Calculated properties

| Crystal | Symmetry | Case | Method | Remark | A(¹¹⁹Sn) principal value (smallest in magnitude) [MHz] | ¹¹⁹Sn hyperfine A-tensor eigenvalue with the second-largest absolute value [MHz] | tin-119 hyperfine tensor eigenvalue with the largest absolute value [MHz] |
|---|---|---|---|---|---|---|---|
| rutile SnO2 | P42/mnm | F on O's site next to Ga on Sn's site, charge +1, spin 1/2, about Cs symmetry, nucleus: Sn with 6 O at 2.05 to 2.10 Å, 4.71 Å from the atom with the most spin, mean of 2 alike | DFT-HSE06 | the isotropic part lacks core polarization | 17.4 | 21.1 | 21.2 |